DFT results

crystal	symmetry	functional	calculated band gap [eV]
Ti₄GaAlN₂	P6̄m2, #187	OFR2	0.0